DFT results

DFT-PBEsol gives PbCdTe$_2$ (space group R-3m, #166) ((0001) in-plane biaxial strain of -1.5%) a strain normal to the (0001) plane of 1.758 %.
DFT-PBEsol gives hexagonal Gd$_2$O$_3$ (space group P-3m1, #164) ((0001) in-plane biaxial strain of -1%) a strain normal to the (0001) plane of 1.164 %.
DFT (r2SCAN) gives CaCu$_5$ (space group P6/mmm, #191) ((0001) in-plane biaxial strain of +1.5%) a strain normal to the (0001) plane of -1.334 %.
PBE+D3(BJ) gives MoVS$_2$Se$_2$ (space group P3m1, #156) ((0001) in-plane biaxial strain of +1.2%) a strain normal to the (0001) plane of -0.519 %.
DFT-PBEsol gives VMoN2 (space group P-3m1) (+3% biaxial strain in the (0001) plane) a strain normal to the (0001) plane of -1.399 %.
DFT-PBEsol gives Li$_2$NbBiO$_6$ (space group R-3, #148) ((0001) in-plane biaxial strain of +1.6%) a strain normal to the (0001) plane of -1.496 %.
PBE+D3(BJ) predicts that NbWSSe3 (space group P3m1) (-3% biaxial strain in the (0001) plane) has a strain normal to the (0001) plane of 1.233 %.
DFT-PBE predicts that 6H-SiC (space group P63mc) (+0.5% biaxial strain in the (0001) plane) has a strain normal to the (0001) plane of -0.094 %.
PBE+D3(BJ) gives ordered AlSe$_{0.5}$S$_{0.5}$ (space group P-6m2, #187) ((0001) in-plane biaxial strain of +1.5%) a strain normal to the (0001) plane of -0.811 %.
DFT (LDA) predicts that ordered In$_{0.2}$Ga$_{0.8}$N (space group R3m, #160) ((0001) in-plane biaxial strain of +3%) has a strain normal to the (0001) plane of -1.406 %.
PBE+D3(BJ) predicts that NbWS$_2$Se$_2$ (space group P-6m2, #187) ((0001) in-plane biaxial strain of -1%) has a strain normal to the (0001) plane of 0.268 %.
DFT-PBE predicts that Al$_5$GaP$_6$ (space group P31m, #157) ((0001) in-plane biaxial strain of +0.8%) has a strain normal to the (0001) plane of -0.365 %.
DFT-PBEsol gives Al2PSb (space group R3m) (-1.6% biaxial strain in the (0001) plane) a strain normal to the (0001) plane of 0.871 %.
rVV10 gives W2SeTe3 (space group P3m1) (+2.4% biaxial strain in the (0001) plane) a strain normal to the (0001) plane of -1.247 %.
DFT-PBEsol gives Sc3In2N5 (space group R-3m) (+2.4% biaxial strain in the (0001) plane) a strain normal to the (0001) plane of -1.306 %.
DFT-PBEsol gives Cd$_2$Mg$_6$S$_5$Se$_3$ (space group P3m1, #156) ((0001) in-plane biaxial strain of +3%) a strain normal to the (0001) plane of -2.774 %.
PBE+D3(BJ) predicts that 2H-WSe2 (space group P63/mmc) (-1% biaxial strain in the (0001) plane) has a strain normal to the (0001) plane of 0.403 %.
DFT-PBEsol predicts that InGaO$_3$ (space group R32, #155) ((0001) in-plane biaxial strain of -1%) has a strain normal to the (0001) plane of 0.960 %.
DFT-PBEsol gives WSiC$_2$ (space group P3m1, #156) ((0001) in-plane biaxial strain of +0.5%) a strain normal to the (0001) plane of -0.291 %.
DFT-PBEsol gives MgZn$_4$S$_3$Se$_2$ (space group R3m, #160) ((0001) in-plane biaxial strain of -1.6%) a strain normal to the (0001) plane of 1.098 %.
DFT-PBE predicts that MgSiN$_2$ (space group R3m, #160) ((0001) in-plane biaxial strain of -1.5%) has a strain normal to the (0001) plane of 0.494 %.
PBE+D3(BJ) predicts that TaReS$_2$Te$_2$ (space group P3m1, #156) ((0001) in-plane biaxial strain of -0.75%) has a strain normal to the (0001) plane of 0.384 %.
PBE+D3(BJ) predicts that 2H-WSSe ((0001) in-plane biaxial strain of +1%) has a strain normal to the (0001) plane of -0.342 %.
DFT-PBE predicts that Au$_4$Zn (space group R-3m, #166) ((0001) in-plane biaxial strain of +2.4%) has a strain normal to the (0001) plane of -3.358 %.